DFT results

At the band alignment (HSE06, as a correction to r²SCAN) level, triclinic La2B4O9(10-1) (P-1) (remark: about 1.4 eV less on a face of like energy) shows a barrier for holes from GaN by HSE06 of 1.60 eV and a limiting barrier from GaN by HSE06 at the most stable face of 1.60 eV.